compound & space group & system & method & remark & result \\
\hline
Sc2MoZn & P4/mmm, #123 & - & DFT-r2SCAN & - & density ρ 5.654 g/cm3; mean NN distance 2.863 Å; unit cell dimension a 3.338 Å; cell length c 6.621 Å; mean Mo-site bond distance (CN = 12) 3.003 Å \\
MgPd2Sn & Fm-3m & - & DFT-PBEsol & without LO-TO splitting & highest-frequency Γ mode without LO–TO splitting 248 cm⁻¹ \\
K2TiRuO6 & Fm-3m, #225 & - & DFT-HSE06 & - & density of states within about 0.2 eV of the Fermi energy 0.372 states/eV per atom; shear modulus (VRH average) 115.9 GPa; E_Hill 288.7 GPa; C11 368.5 GPa; C12 99.43 GPa; C44 104.9 GPa \\
ordered Sc0.5In0.5WN3 & Pm, #6 & -3% (100) biaxial strain, out-of-plane dimension fixed & DFT-HSE06 & - & calculated smallest valence-to-conduction band gap at the same k-point 2.556 eV; strain-induced change in total energy 28.07 meV per atom; avg. in-plane stress (+ = tension) -11.25 GPa \\
Ti2N & P-3m1 & on the lattice of Hf2N & vdW-DF-cx & - & density of states within about 0.2 eV of the Fermi energy 0.982 states/eV per atom; average electron speed at the Fermi level 2.028 10⁵ m/s \\
Sr3MgO & Pm-3m & - & AM05 & without LO-TO splitting & highest-frequency Γ mode without LO–TO splitting 199 cm⁻¹ \\
CsVTe2 & C2/c & - & DFT-HSE06 & - & formation enthalpy -0.92 eV per atom \\
BaCuIn & P-6m2, #187 & - & DFT (LDA) & without LO-TO splitting & highest-frequency Γ mode without LO–TO splitting 159 cm⁻¹ \\